{"formula": "SrPd₂Ge₂", "sg": "I4/mmm, No. 139", "case": "(1 0 0) face, 4.4 Å thick layer", "xc": "WC", "remark": "doubtful: it includes the strain energy of another functional's geometry", "E_surf [J/m²]": 1.07}
{"formula": "NaBi", "sg": "P4/mmm, No. 123", "case": "(1 1 0) face, 7.2 Å thick layer", "xc": "DFT-PBE", "E_surf [J/m²]": 0.42}